Simulation summary

crystal  system  functional  remark  result
Ge–O bond cleavage in Ge(OH)₃-OGe(OH)₃ (a cluster model of GeO₂) by H₂PO₄⁻ in aqueous solution  associative pathway, 3 additional explicit waters, etchant concentration 1 mol/L  ωB97M-V/SMD//B3LYP-D4  this method missed its lab check  ΔEel(separated reactants → reactant complex) -88.5 kJ mol⁻¹; electronic energy change from the separated reactants to the first transition state (forming the Ge-O bond) -74.2 kJ mol⁻¹; ΔEel (separated reactants → INT1 adduct) -93.8 kJ mol⁻¹; ΔE_elec of the H-transfer transition state TS2 vs. separated reactants -51.3 kJ mol⁻¹; ΔE_elec of INT2 (adduct) vs. separated reactants -62.2 kJ mol⁻¹; electronic energy of TS3 (Ge-O bond cleavage) relative to the separated reactants -59.8 kJ mol⁻¹
the aqueous cleavage of the Ge-H bond of GeH(GeH3)2-H (a cluster model of germanium) by water (helped by HF)  3 further explicit waters, etchant at 1 mol/L, direct path with no adduct  ωB97M-V/SMD//B3LYP-D4  this method missed its lab check  ΔEel(separated reactants → reactant complex) -29.0 kJ mol⁻¹; electronic energy of the transition state relative to the separated reactants (Ge-O forms, Ge-H breaks and H transfer) 95.5 kJ/mol; electronic energy of the exit-channel complex relative to the separated-reactant asymptote -8.2 kJ mol⁻¹